First-principles data

- CsCl-type RhMg (space group Pm-3m): PBEsol+SOC average electron speed at the Fermi level 5.218 10⁵ m/s
- cubic Te (space group Pm-3m), ε$_{biax}$ = -3.6% in the (001) plane, all other strains zero: GGA-PBEsol average electron speed at the Fermi level 16.50 10⁵ m/s, average in-plane stress (σ$_{xx}$ + σ$_{yy}$)/2 (tensile > 0) -6.297 GPa